Q: What does MACE-MPA-0 (machine-learned potential) give for NaBZrO4 (I-4)?
A: The average volume per atom is 14.3 Å³/atom.

Q: What does DFT-LDA give for Ag2BiGaTe4 (I-4)?
A: The calculated Eg is 0.49 eV.

Task: estimate the PET-OMat-S (machine-learned potential) result for La2RhPd (P4/mmm).
Answer: Voigt–Reuss–Hill shear modulus 11.96 GPa, VRH Young's modulus 34.04 GPa, elastic modulus C11 109.1 GPa, elastic modulus C12 57.13 GPa, elastic modulus C13 55.60 GPa and elastic modulus C33 108.9 GPa

Task: estimate the DFT (PBEsol) result for RbLiSnCl6 (P312) (under 1 GPa pressure).
Answer: average volume per atom 27.8 Å³/atom

Task: estimate the DFT-LDA result for ordered PdIn0.5Ga0.5 (Cmmm).
Answer: DOS near EF (about ±0.4 eV) 0.377 states/eV per atom

Task: estimate the PBEsol+DMFT result for LuNiGa (P-6m2).
Answer: largest paramagnetic-state d-shell local moment at long times 0.060 μ_B, instantaneous d-shell moment (maximum over sites) 1.016 μ_B and quasiparticle mass enhancement 1/Z 1.144

Q: What does DFT (PBEsol) give for HgGeSe (P3m1)?
A: The Voigt–Reuss–Hill shear modulus is 11.91 GPa, the VRH Young's modulus is 31.20 GPa, the elastic modulus C11 is 50.00 GPa, the elastic modulus C12 is 8.30 GPa, the elastic modulus C13 is 23.51 GPa and the elastic modulus C33 is 35.52 GPa.

Q: What does HSE06 hybrid DFT give for YTi2Ru3 (P4/mmm)?
A: The incompressibility is 191 GPa.

Q: What does PET-OMat-S+D3(BJ) (machine-learned potential) give for Zr3SnO8 (P-43m)?
A: The average volume per atom is 11.3 Å³/atom.

Task: estimate the DFT (PBEsol) result for ordered LiNbSe1.5S0.5 (P3m1).
Answer: calculated smallest direct gap 1.213 eV

Q: What does r2SCAN+D3(BJ) give for Pt2ZrTiS4Se4 (C2/m)?
A: The CBM effective mass is 0.48 m_e.

Task: estimate the DFT-LDA result for Mg2NiAu (Fm-3m).
Answer: heat of formation -0.37 eV/atom